HSE06 on r2SCAN geometries gives a Zn atom (with a share of the trapped electrons; neighbours O at 1.97, 2.03 and 2.18 Å; nearest metal Ga at 2.44 Å; 1.89 Å from the defect) at an O vacancy holding one H (charge -1; as H on metal; the missing O was bonded to 1 In, 1 Ga and 2 Zn; nearest metals Ga at 1.7 Å, Zn at 1.9 Å, In at 2.4 Å, Zn at 2.5 Å and Ga at 3.5 Å) in amorphous InGaZnO4 (cooled at 3 K/ps) (remark: such values missed their lab check; a learned potential made the glass; it may ionize in a larger cell; metals trap two of the electrons, and in HSE06 such forms are almost never as stable as charge +1; the sign means little, as η is near 1) a ⁶⁷Zn quadrupolar coupling constant C_Q of -18.3 MHz and an asymmetry parameter of the nuclear quadrupole interaction of 0.91.